Calculated properties

Crystal  System  Theory  Cl-S distance at the transition state (a bond that the reaction breaks) [Å]
pristine bixbyite In$_{2}$O$_{3}$(111)  etch step SOCl2(g) → Cl (on 2 In) + SOCl (on 1 In and 1 O), with the surface's In-O parted (SOCl2 breaking its S-Cl bond), 1.78 nm² slab model  r²SCAN+rVV10  2.47